Computed values

Cs2SrCd2O4 [C2/m] by r²SCAN → Bader volume averaged over Cs sites 34.7 Å3, Bader volume averaged over Sr sites 17.1 Å3, Bader volume averaged over Cd sites 19.8 Å3, Bader volume averaged over O sites 16.4 Å3
AgPSe2 [P212121, No. 19] by r2SCAN+rVV10 → Bader volume averaged over Ag sites 24.8 Å3, Bader volume averaged over P sites 19.0 Å3, Bader volume averaged over Se sites 29.1 Å3
Sc2IBr2 [C2/m, No. 12] by r2SCAN+rVV10 → Bader volume averaged over Sc sites 16.6 Å3, Bader volume averaged over I sites 43.2 Å3, Bader volume averaged over Br sites 36.6 Å3
Pd2InTe [P21/c] by r²SCAN → Bader volume averaged over Pd sites 19.6 Å3, Bader volume averaged over In sites 18.6 Å3, Bader volume averaged over Te sites 26.2 Å3
IrLa6P2S3 [C2/m, No. 12] by r2SCAN+rVV10 → Bader volume averaged over La sites 22.2 Å3, Bader volume averaged over Ir sites 32.8 Å3, Bader volume averaged over P sites 31.2 Å3, Bader volume averaged over S sites 29.4 Å3
samarium protactinium selenide SmPaSe4 [C2/m, No. 12] by r2SCAN+rVV10 → Bader volume averaged over Sm sites 18.8 Å3, Bader volume averaged over Pa sites 20.1 Å3, Bader volume averaged over Se sites 36.6 Å3
Mg3S2O10H2 [P43212, No. 96] by r²SCAN → Bader volume averaged over Mg sites 4.7 Å3, Bader volume averaged over H sites 2.4 Å3, Bader volume averaged over S sites 3.4 Å3, Bader volume averaged over O sites 15.4 Å3
MnCu2Au6 intermetallic [C2/m, No. 12] by r²SCAN → Bader volume averaged over Mn sites 10.8 Å3, Bader volume averaged over Cu sites 11.7 Å3, Bader volume averaged over Au sites 18.4 Å3
YScPtGa intermetallic [Amm2, No. 38] by r²SCAN → Bader volume averaged over Y sites 15.9 Å3, Bader volume averaged over Sc sites 12.1 Å3, Bader volume averaged over Pt sites 30.7 Å3, Bader volume averaged over Ga sites 24.9 Å3
yttrium indium telluride YInTe2 [C2/m, No. 12] by r2SCAN+rVV10 → Bader volume averaged over Y sites 16.5 Å3, Bader volume averaged over In sites 30.9 Å3, Bader volume averaged over Te sites 44.9 Å3
calcium hafnium oxide Ca2Hf7O16 [R-3, No. 148] by r²SCAN → Bader volume averaged over Ca sites 12.0 Å3, Bader volume averaged over Hf sites 9.9 Å3, Bader volume averaged over O sites 13.2 Å3
YMg5Rh6 intermetallic [Cmmm, No. 65] by r²SCAN → Bader volume averaged over Y sites 13.1 Å3, Bader volume averaged over Mg sites 5.3 Å3, Bader volume averaged over Rh sites 24.6 Å3
AuZn2 intermetallic [Pnma, No. 62] by r²SCAN → Bader volume averaged over Au sites 20.9 Å3, Bader volume averaged over Zn sites 12.7 Å3
strontium calcium lanthanum telluride Sr2CaLaTe4 [P2/m, No. 10] by r2SCAN+rVV10 → Bader volume averaged over Sr sites 20.4 Å3, Bader volume averaged over Ca sites 15.2 Å3, Bader volume averaged over La sites 24.6 Å3, Bader volume averaged over Te sites 49.2 Å3
molybdenum phosphide MoP2 [Cmc21, No. 36] by r²SCAN → Bader volume averaged over Mo sites 13.2 Å3, Bader volume averaged over P sites 15.5 Å3
K2S2O8 [P-1, No. 2] by r²SCAN → Bader volume averaged over K sites 19.9 Å3, Bader volume averaged over S sites 3.8 Å3, Bader volume averaged over O sites 16.8 Å3